Calculated properties

[phonons alone in r2SCAN, at 300 K] Mg3Rh4Al (Im-3m), spin-orbit: if heavy: ρph(300 K) from r2SCAN with any SOC correction = 4.10 μΩ·cm, r2SCAN electron mean free path at 300 K, including any spin-orbit correction = 25.0 nm
[the Boltzmann equation for a metal (on r2SCAN's electron-phonon coupling, with PBEsol's spin-orbit correction)] TaP (P-6m2), spin-orbit: if heavy: ρph(300 K) from r2SCAN with any SOC correction = 29.28 μΩ·cm, electrical resistivity due to phonon scattering at 300 K in the direction of highest conductivity (r²SCAN plus any spin-orbit coupling correction) = 17.90 μΩ·cm, r2SCAN electrical resistivity anisotropy ratio (max/min, including any SOC correction) = 2.40, r2SCAN electron mean free path at 300 K, including any spin-orbit correction = 24.7 nm, Drude relaxation time at 300 K (r2SCAN, with any spin-orbit correction) = 57.0 fs